[r²SCAN with HSE06 band edges] PdCu3 on InAs (110) (remark: this method failed its lab check): electron barrier = -0.43 eV, hole barrier = 0.68 eV
[r²SCAN with HSE06 band edges] Ti3SiC2 on AlGaAs2 (001) (remark: this method failed a lab check: a barrier's change between two contacts on one III–V crystal; this method failed a lab check: a barrier's change between two nitrides or other such compounds on Si or Ge): electron barrier = 0.72 eV, hole barrier = 1.02 eV
[r²SCAN+rVV10 with HSE06 band edges] Co(0001) on SrMoO4(112) (scheelite structure): electron barrier = 1.06 eV
[r²SCAN with HSE06 band edges] Zr3Ga2 on 3C-SiC(001) (remark: this method failed its lab check): electron barrier = 0.61 eV, hole barrier = 1.61 eV
[r²SCAN+rVV10 with HSE06 band edges] CuZn(110) on AlF3(01−12) (rhombohedral trifluoride structure): electron barrier = 2.04 eV
[DFT (r2SCAN)] H as an interstitial at the interface of NiGe(001) on Ge(001), 1.03×10¹⁴ per cm² (remark: the Fermi level reaches a band edge; an idealized interface; this method failed its lab check): electron barrier = 0.38 eV, hole barrier = -0.03 eV
[r²SCAN with HSE06 band edges] HfOs on InGaAs2 (001) (remark: this method failed its lab check): electron barrier = -0.09 eV, hole barrier = 0.61 eV
[r²SCAN with HSE06 band edges] LaSi2 on InAlAs2 (001) (remark: this method failed a lab check: a barrier's change between two contacts on one III–V crystal; this method failed a lab check: a barrier's change between two nitrides or other such compounds on Si or Ge): electron barrier = 0.32 eV, hole barrier = 1.04 eV
[r²SCAN+rVV10 with HSE06 band edges] tetragonal NbAs (103)/orthorhombic perovskite YScO3 (100) Schottky contact (remark: this method failed a lab check: a barrier's change between two metals on one substrate): electron barrier = 2.82 eV, hole barrier = 3.49 eV
[r²SCAN+rVV10 with HSE06 band edges] cubic ZrMo2 (111)/rhombohedral Sr3P2O8 (0001) Schottky contact (remark: this method failed a lab check: a barrier's change between two metals on one substrate): electron barrier = 2.40 eV, hole barrier = 5.13 eV
[r²SCAN with HSE06 band edges] W5Si3 on Si(111), with segregated La (remark: this method failed its lab check): electron barrier = 0.38 eV, hole barrier = 0.74 eV
[r²SCAN+rVV10 with HSE06 band edges] ML InSe in contact with Ag (111) (remark: this method failed a lab check: a barrier's change between two contacts, against spectra): electron barrier = 0.152 eV, hole barrier = 2.26 eV
[r²SCAN+rVV10 with HSE06 band edges] monolayer SnSe on Ru(10-10) (remark: the sheet didn't stay whole; this method failed a lab check: a barrier's change between two contacts, against spectra): electron barrier = 0.388 eV, hole barrier = 1.157 eV
[r²SCAN with HSE06 band edges] ZrZn on AlGaN2(0001) (remark: this method failed its lab check): electron barrier = 1.26 eV, hole barrier = 2.93 eV
[r²SCAN+rVV10 with HSE06 band edges] Cr (110) in contact with Al-ended LiAlO2 (101): electron barrier = 2.70 eV
[r²SCAN+rVV10 with HSE06 band edges] Ir (111) in contact with tetragonal zirconia-type ZrO2 (101): electron barrier = 2.42 eV
[r²SCAN with HSE06 band edges] PtSn on BeTe (110) (remark: this method failed its lab check): electron barrier = 2.05 eV, hole barrier = 0.36 eV
[r²SCAN with HSE06 band edges] LaCo5 on GaN (0001) (remark: this method failed its lab check): electron barrier = 0.29 eV, hole barrier = 2.86 eV
[r²SCAN with hybrid band edges] GaN covered by amorphous LaYO3 (remark: a learned potential made the glass; this method failed a lab check: barrier for electrons): electron barrier = 1.65 eV
[r²SCAN+rVV10 with HSE06 band edges] rutile-type IrO2 (110)/orthorhombic SrN6 (011) Schottky contact (remark: this method failed a lab check: a barrier's change between two metals on one substrate): electron barrier = 3.30 eV, hole barrier = 1.62 eV
[r²SCAN with HSE06 band edges] Y on Ge (111): electron barrier = 0.23 eV, hole barrier = 0.42 eV
[r²SCAN with HSE06 band edges] PdSn on AlGaAs2 (001) (remark: this method failed its lab check): electron barrier = 1.00 eV, hole barrier = 0.74 eV
[r²SCAN+rVV10 with HSE06 band edges] cubic TiIr3 (111)/cubic SiC2N4 (111) Schottky contact (remark: this method failed a lab check: a barrier's change between two metals on one substrate): electron barrier = 2.70 eV, hole barrier = 2.86 eV
[r²SCAN with hybrid band edges] 4H-SiC covered by amorphous Hf0.9Ga0.1O1.42N0.35 (remark: a learned potential made the glass; this method failed a lab check: barrier for electrons): electron barrier = 0.54 eV